Within HSE06 on r2SCAN geometries, an O atom (bonded to 1 In and 2 Ga; 3.12 Å from the defect) at interstitial H (charge -1; as H on metal; nearest metals Ga at 1.5 Å, Zn at 2.5 Å, In at 2.6 Å, Zn at 2.9 Å and In at 3.3 Å) in a-InGaZnO$_4$ (cooling rate 270 K/ps) (remark: such values missed their lab check; a learned potential made the glass; usually not the lowest form at this charge) is found to have a nuclear quadrupole coupling constant C_Q of ¹⁷O of 5.67 MHz.